{"compound": "Ba2 Bi2 O2 S3", "space_group": "C2/m, monoclinic", "method": "MACE-MPA-0 (machine-learned potential)", "bulk elastic modulus [GPa]": 38}
{"compound": "Li3VS3Se", "space_group": "R3m", "method": "AM05", "mean atomic volume [Å³/atom]": 27.4}
{"compound": "stannite Cu2HgSnSe4", "space_group": "I-42m, tetragonal", "system": "+1% strain applied along the [110] axis", "method": "r2SCAN", "ΔE vs. the undeformed cell [meV per atom]": 0.458, "uniaxial tensile stress (negative in compression) [GPa]": 0.604}
{"compound": "Ti2InN MAX phase", "method": "rev-vdW-DF2", "mean atomic volume [Å³/atom]": 14.3}